Simulation summary

With r2SCAN+rVV10, we obtain for CsLiMnSe2 (I-4m2) a me* of 1.60 m_0.
With r2SCAN+rVV10, we obtain for C8H5CuN2O2 (P21/c) an average Bader volume of Cu of 14.8 Å³, an average Bader volume of C of 8.7 Å³, an average Bader volume of O of 15.2 Å³, an average Bader volume of N of 11.8 Å³ and an average Bader volume of H of 5.8 Å³.